ZnO, +2.4% biaxial strain parallel to (0001) / HSE06@PBE / calculated Eg (direct): 2.579 eV [measured: unstrained ZnO (hexagonal, P63mc): band gap = 3.3 eV]
antifluorite Be2C, +1.6% strain along [111], no Poisson relaxation / GW (G0W0 from PBE) / calculated Eg (direct): 4.983 eV
RbO3Br (R3m), +1% biaxial strain in the (0001) plane, other dimensions held / HSE06@PBE / calculated Eg (direct): 5.334 eV
trigonal ZrGeC2 (#156) / PBEsol / calculated Eg (direct): 1.232 eV
trigonal MgCdHgS3 (#156) / PBE+D3(BJ) / calculated Eg (direct): 0.752 eV
tetragonal rutile SnO2 / GW (G0W0 from PBE) / calculated Eg (direct): 2.405 eV [measured: band gap = 3.5 eV (n-type electrode)]
3C-SiC (F-43m), -2.4% biaxial strain in the (001) plane / HSE06@PBE / calculated Eg (direct): 5.757 eV [measured: unstrained SiC (3C, F-43m): smallest direct gap = 6.0 eV (298 K)]
cubic K2Se (#225), using the K2S cell parameters / RPBE / calculated Eg (direct): 3.124 eV
KO3Br (R3m) / HSE06@PBE / calculated Eg (direct): 4.863 eV
tetragonal ordered Ge0.5Sn0.5C (#115) / LAK / calculated Eg (direct): 2.026 eV
MgO (Fm-3m) / HSE06@PBE / calculated Eg (direct): 6.465 eV [measured: band gap = 7.67 eV (ground-state structure, not zinc-blende)]
rock-salt MgSe (#225), +5.4% [110]/[001] shear strain / mBJ / calculated Eg (direct): 3.500 eV [measured: unstrained MgSe (zincblende, F-43m): band gap = 4.0 eV]
trigonal ordered Sc0.5Ga0.5N (#156), -3% biaxial strain parallel to (0001) / HSE06 / calculated Eg (direct): 3.809 eV
rock-salt SrO / B3LYP / calculated Eg (direct): 5.311 eV [measured: smallest direct gap = 5.79 eV (NaCl type, single crystal, 2 K, direct gap at X point)]
hexagonal LiBaAs (#187), at 0.5 gigapascals / r2SCAN / calculated Eg (direct): 0.993 eV
InP, -1.2% strain applied along the [110] axis / PBE+D3 / calculated Eg (direct): 0.613 eV [measured: unstrained InP (F-43m): band gap = 1.41 eV (direct)]